Simulation summary

HSE06 + Boltzmann transport with a constant mean free path run on NaPd₃H₂ (space group Cmmm, orthorhombic), r²SCAN geometry, c < a < b setting (remark: the same calculation in r2SCAN missed its lab check; the mean Hall coefficient's sign depends on the scattering that is assumed; so anisotropic that a polycrystal's value can lie far from the mean) finished: ordinary Hall effect (OHE) coefficient in a weak a-axis magnetic field at 295 K (negative for electrons) = 0.063 ×10⁻¹⁰ m³/C, ordinary Hall effect (OHE) coefficient in a weak b-axis magnetic field at 295 K (negative for electrons) = 0.585 ×10⁻¹⁰ m³/C, low-field ordinary Hall coeff. (295 K, B ∥ c, n-type negative) = -0.598 ×10⁻¹⁰ m³/C, ordinary Hall effect (OHE) coefficient averaged over orientations at 295 K (weak field, negative for electrons) = 0.016 ×10⁻¹⁰ m³/C
LAK + Boltzmann transport with a constant relaxation time run on ScAu₄ (space group I4/m, tetragonal), crystal structure from r2SCAN (remark: the same calculation in r2SCAN missed its lab check on Hall coefficients for a constant mean free path; a component's sign depends on the scattering that is assumed) finished: ordinary Hall effect (OHE) coefficient in a weak a-axis magnetic field at 295 K (negative for electrons) = 2.93 ×10⁻¹⁰ m³/C, low-field ordinary Hall coeff. (295 K, B ∥ c, n-type negative) = -0.522 ×10⁻¹⁰ m³/C, ordinary Hall effect (OHE) coefficient averaged over orientations at 295 K (weak field, negative for electrons) = 1.78 ×10⁻¹⁰ m³/C
HSE06 + Boltzmann transport with a constant mean free path run on Lu₂CoGa₈ (space group P4/mmm, tetragonal), crystal structure from r2SCAN (remark: the same calculation in r2SCAN missed its lab check; so anisotropic that a polycrystal's value can lie far from the mean) finished: ordinary Hall effect (OHE) coefficient in a weak a-axis magnetic field at 295 K (negative for electrons) = -3.04 ×10⁻¹⁰ m³/C, low-field ordinary Hall coeff. (295 K, B ∥ c, n-type negative) = -3.22 ×10⁻¹⁰ m³/C, ordinary Hall effect (OHE) coefficient averaged over orientations at 295 K (weak field, negative for electrons) = -3.10 ×10⁻¹⁰ m³/C
r2SCAN + Boltzmann transport with a constant mean free path run on TiPdGe (space group P6̄2m, hexagonal), crystal structure from r2SCAN (remark: this method missed its lab check; the mean Hall coefficient's sign depends on the scattering that is assumed; the bands' parts of the mean Hall coefficient nearly cancel, so unequal scattering could change even its sign) finished: ordinary Hall effect (OHE) coefficient in a weak a-axis magnetic field at 295 K (negative for electrons) = -4.51 ×10⁻¹⁰ m³/C, low-field ordinary Hall coeff. (295 K, B ∥ c, n-type negative) = 1.42 ×10⁻¹⁰ m³/C, ordinary Hall effect (OHE) coefficient averaged over orientations at 295 K (weak field, negative for electrons) = -2.54 ×10⁻¹⁰ m³/C
PBEsol + Boltzmann transport with a constant relaxation time run on delta-NbNi₃, r²SCAN geometry, a < c < b setting (remark: the same calculation in r2SCAN missed its lab check on Hall coefficients for a constant mean free path; a component's sign depends on the scattering that is assumed; so anisotropic that a polycrystal's value can lie far from the mean) finished: ordinary Hall effect (OHE) coefficient in a weak a-axis magnetic field at 295 K (negative for electrons) = 7.38 ×10⁻¹⁰ m³/C, ordinary Hall effect (OHE) coefficient in a weak b-axis magnetic field at 295 K (negative for electrons) = 5.29 ×10⁻¹⁰ m³/C, low-field ordinary Hall coeff. (295 K, B ∥ c, n-type negative) = 2.44 ×10⁻¹⁰ m³/C, ordinary Hall effect (OHE) coefficient averaged over orientations at 295 K (weak field, negative for electrons) = 5.03 ×10⁻¹⁰ m³/C
LAK + Boltzmann transport with a constant relaxation time run on YNiIn2 (space group Cmcm), r2SCAN structure, axes a < c < b (remark: the same calculation in r2SCAN missed its lab check on Hall coefficients for a constant mean free path) finished: ordinary Hall effect (OHE) coefficient in a weak a-axis magnetic field at 295 K (negative for electrons) = 1.43 ×10⁻¹⁰ m³/C, ordinary Hall effect (OHE) coefficient in a weak b-axis magnetic field at 295 K (negative for electrons) = 2.79 ×10⁻¹⁰ m³/C, low-field ordinary Hall coeff. (295 K, B ∥ c, n-type negative) = 4.22 ×10⁻¹⁰ m³/C, ordinary Hall effect (OHE) coefficient averaged over orientations at 295 K (weak field, negative for electrons) = 2.81 ×10⁻¹⁰ m³/C
HSE06 + Boltzmann transport with a constant relaxation time run on hexagonal Ni₂Si, crystal structure from r2SCAN (remark: the same calculation in r2SCAN missed its lab check on Hall coefficients for a constant mean free path; the lattice has imaginary phonons at 295 K in one or more functionals) finished: ordinary Hall effect (OHE) coefficient in a weak a-axis magnetic field at 295 K (negative for electrons) = 0.457 ×10⁻¹⁰ m³/C, low-field ordinary Hall coeff. (295 K, B ∥ c, n-type negative) = 1.85 ×10⁻¹⁰ m³/C, ordinary Hall effect (OHE) coefficient averaged over orientations at 295 K (weak field, negative for electrons) = 0.923 ×10⁻¹⁰ m³/C
LAK + Boltzmann transport with a constant mean free path run on SrBi3 (space group Pm-3m), r2SCAN structure (remark: the same calculation in r2SCAN missed its lab check; without dispersion, so weakly bound layers or chains may lie too far apart) finished: ordinary RH at 295 K (low-field limit, negative if electron-like) = 1.27 ×10⁻¹⁰ m³/C
HSE06 + Boltzmann transport with a constant relaxation time run on ψ-Au₃In₂, crystal structure from r2SCAN (remark: the same calculation in r2SCAN missed its lab check on Hall coefficients for a constant mean free path; the lattice has imaginary phonons at 295 K in one or more functionals) finished: ordinary Hall effect (OHE) coefficient in a weak a-axis magnetic field at 295 K (negative for electrons) = 1.08 ×10⁻¹⁰ m³/C, low-field ordinary Hall coeff. (295 K, B ∥ c, n-type negative) = 1.18 ×10⁻¹⁰ m³/C, ordinary Hall effect (OHE) coefficient averaged over orientations at 295 K (weak field, negative for electrons) = 1.12 ×10⁻¹⁰ m³/C
LAK + Boltzmann transport with a constant relaxation time run on Hf2PdH2 (space group I4/mmm), r2SCAN structure (remark: the same calculation in r2SCAN missed its lab check on Hall coefficients for a constant mean free path; a component's sign depends on the scattering that is assumed) finished: ordinary Hall effect (OHE) coefficient in a weak a-axis magnetic field at 295 K (negative for electrons) = -0.855 ×10⁻¹⁰ m³/C, low-field ordinary Hall coeff. (295 K, B ∥ c, n-type negative) = 0.583 ×10⁻¹⁰ m³/C, ordinary Hall effect (OHE) coefficient averaged over orientations at 295 K (weak field, negative for electrons) = -0.376 ×10⁻¹⁰ m³/C
LAK + Boltzmann transport with a constant mean free path run on K₃Au₅Pb (space group Imma, orthorhombic), r²SCAN geometry, a < c < b setting (remark: the same calculation in r2SCAN missed its lab check; a component's sign depends on the scattering that is assumed; so anisotropic that a polycrystal's value can lie far from the mean) finished: ordinary Hall effect (OHE) coefficient in a weak a-axis magnetic field at 295 K (negative for electrons) = -46.3 ×10⁻¹⁰ m³/C, ordinary Hall effect (OHE) coefficient in a weak b-axis magnetic field at 295 K (negative for electrons) = -4.41 ×10⁻¹⁰ m³/C, low-field ordinary Hall coeff. (295 K, B ∥ c, n-type negative) = -25.2 ×10⁻¹⁰ m³/C, ordinary Hall effect (OHE) coefficient averaged over orientations at 295 K (weak field, negative for electrons) = -25.3 ×10⁻¹⁰ m³/C
LAK + Boltzmann transport with a constant relaxation time run on YAuIn (space group P6̄2m, hexagonal), crystal structure from r2SCAN (remark: the same calculation in r2SCAN missed its lab check on Hall coefficients for a constant mean free path; so anisotropic that a polycrystal's value can lie far from the mean) finished: ordinary Hall effect (OHE) coefficient in a weak a-axis magnetic field at 295 K (negative for electrons) = 3.52 ×10⁻¹⁰ m³/C, low-field ordinary Hall coeff. (295 K, B ∥ c, n-type negative) = 80.3 ×10⁻¹⁰ m³/C, ordinary Hall effect (OHE) coefficient averaged over orientations at 295 K (weak field, negative for electrons) = 29.1 ×10⁻¹⁰ m³/C
PBEsol + Boltzmann transport with a constant relaxation time run on Nb2Te3 (space group C2/m), r2SCAN structure, axes b < c < a (remark: the same calculation in r2SCAN missed its lab check on Hall coefficients for a constant mean free path; without dispersion, so weakly bound layers or chains may lie too far apart; the mean Hall coefficient's sign depends on the scattering that is assumed; so anisotropic that a polycrystal's value can lie far from the mean) finished: ordinary Hall effect (OHE) coefficient averaged over orientations at 295 K (weak field, negative for electrons) = 0.151 ×10⁻¹⁰ m³/C
r2SCAN + Boltzmann transport with a constant mean free path run on LiRuSn₄ (space group I4/mcm, tetragonal), crystal structure from r2SCAN (remark: this method missed its lab check; so anisotropic that a polycrystal's value can lie far from the mean) finished: ordinary Hall effect (OHE) coefficient in a weak a-axis magnetic field at 295 K (negative for electrons) = 6.86 ×10⁻¹⁰ m³/C, low-field ordinary Hall coeff. (295 K, B ∥ c, n-type negative) = 16.0 ×10⁻¹⁰ m³/C, ordinary Hall effect (OHE) coefficient averaged over orientations at 295 K (weak field, negative for electrons) = 9.91 ×10⁻¹⁰ m³/C
r2SCAN + spin-orbit coupling + Boltzmann transport with a constant mean free path run on Pd₅AgP (space group P4/mmm, tetragonal), crystal structure from r2SCAN (remark: the same calculation in r2SCAN missed its lab check) finished: ordinary Hall effect (OHE) coefficient in a weak a-axis magnetic field at 295 K (negative for electrons) = -2.51 ×10⁻¹⁰ m³/C, low-field ordinary Hall coeff. (295 K, B ∥ c, n-type negative) = -0.369 ×10⁻¹⁰ m³/C, ordinary Hall effect (OHE) coefficient averaged over orientations at 295 K (weak field, negative for electrons) = -1.79 ×10⁻¹⁰ m³/C
LAK + Boltzmann transport with a constant relaxation time run on L12 PdCu₃, crystal structure from r2SCAN (remark: the same calculation in r2SCAN missed its lab check on Hall coefficients for a constant mean free path) finished: ordinary RH at 295 K (low-field limit, negative if electron-like) = -0.834 ×10⁻¹⁰ m³/C